Computed values

CH4 on a clean germanium (100) surface, p(2×2) reconstruction with asymmetric (buckled) dimers, molecular adsorption, coverage 0.78 nm⁻²; r2SCAN+rVV10; net Bader charge on the adsorbate -0.01 e; vacuum level shift on adsorption -0.09 eV
reaction IrF6(g) + 3 H2O(g) → Ir(s) + 3/2 O2(g) + 6 HF(g); optB88-vdW//rev-vdW-DF2 (remark: this method missed its lab check, putting depositions too far uphill); electronic reaction energy 1.56 eV; reaction free energy with each gas at 1 bar (200 °C) -0.95 eV; reaction free energy with each gas at 1 bar (300 °C) -1.43 eV; reaction free energy with each gas at 1 bar (400 °C) -1.92 eV
tantalum mononitride (space group P-6m2, #187), WC prototype, [2-1-10] compression, all other stresses zero; DFT (r2SCAN); distance between the Ta-N neighbours that the load stretches most (at 10% compressive strain) 2.257 Å; distance between the Ta-N neighbours that the load stretches most (at 12% compressive strain) 2.262 Å; distance between the Ta-N neighbours that the load stretches most (at 14% compressive strain) 2.267 Å; distance between the Ta-N neighbours that the load stretches most (at 16% compressive strain) 2.273 Å; distance between the Ta-N neighbours that the load stretches most (at 18% compressive strain) 2.278 Å; distance between the Ta-N neighbours that the load stretches most (at 20% compressive strain) 2.283 Å
gas-phase reaction Hf(OMe)3(SMe) → Hf(OMe)3 + SMe; a collision-limit estimate on PBE0-D3(BJ) (remark: not checked against measurements); log10 of an upper bound on the high-pressure rate constant in s⁻¹ (200 °C) -19.8; log10 of an upper bound on the high-pressure rate constant in s⁻¹ (300 °C) -12.7; log10 of an upper bound on the high-pressure rate constant in s⁻¹ (400 °C) -7.8
gaseous PEt2⁺, singlet, cation of: diethylphosphorus; ωB97X-D3(BJ); Hirshfeld charge on the P atom 0.41 e; least positive Hirshfeld charge on one ethyl ligand 0.17 e; most positive Hirshfeld charge on one ethyl ligand 0.42 e
molybdenum (110) surface with an ordered (2×1) oxygen adlayer in three-fold hollows at half-monolayer coverage, tetrakis(dimethylamido)hafnium adsorbed, A = 1.12 nm² per cell; r2SCAN+rVV10 (remark: the adsorbed molecule has a nearly broken bond); change in the cell's dipole moment on adsorption (positive if its positive end points outward) 0.89 e Å; change in work function on adsorption -1.44 eV; zero-point correction to the adsorption energy 0.17 eV; harmonic entropy of adsorption (250 °C, 1 bar) -307 J/(mol K)
amorphous In-Ga-O with In:Ga = 1:2, Ga atom (bonded to 4 O; 3.50 Å from the defect) at interstitial H (charge -1; as H on metal; nearest metals Ga at 1.8 Å, In at 1.9 Å, In at 2.7 Å, Ga at 2.9 Å and Ga at 3.4 Å); DFT (r2SCAN) (remark: not checked against measurements; a learned potential made the glass; usually not the lowest form at this charge; without the cell's charged background, about 0.2 eV higher per unit of positive charge; with the core hole its sign may differ); initial-state Ga 1s binding-energy shift (relative to its element's mean in the defect-free film) 0.00 eV; initial-state Ga 1s binding-energy shift (relative to the same atom without the defect) 0.07 eV
dissociative electron capture by gaseous FeCl(CO)2 to give Fe(CO)2⁻ and atomic chlorine; CCSD(T)//ωB97X-D3(BJ) (remark: not checked against measurements; a ground state's spin is unsure); thermochemical threshold energy at 0 K 3.15 eV
gaseous Ir(C5Me5)(C2H4)2⁺, doublet, cation of: bis(ethylene)(pentamethylcyclopentadienyl)iridium; ωB97X-D3(BJ); zero-point energy 9.115 eV
the reaction CCHCH2CC* → CCHCHCC* + H* on Ru(0001); rev-vdW-DF2; C-H distance in the transition state (breaking bond) 1.56 Å; magnitude of the transition state's imaginary frequency (rigid slab) 888 cm-1; net Bader charge on the adsorbate in the transition state -1.19 e; zero-point correction to the forward barrier -0.16 eV
In2Li3 (space group R-3m, #166), r2SCAN-relaxed structure; r2SCAN + Boltzmann transport with a constant mean free path (remark: this method missed its lab check); apparent carrier density from the size of the mean Hall coefficient at 295 K 1.74 ×10²² cm⁻³; Hall mobility at 295 K per nm of mean free path 2.09 cm²/(V s)
diamond cubic silicon, F interstitial defect adjacent to Au on a lattice site, charge -1, spin 1/2, about Cs symmetry, nucleus: Si with 3 Si at 2.31 to 2.33 Å and 1 Au at 2.34 Å, 4.03 Å from the atom with the most spin, mean of 2 alike; PBEsol on HSE06 geometries (remark: a mean over unlike nuclei or directions; sensitive to the k-mesh); net spin on the atom (in its Voronoi cell) 0.049 electrons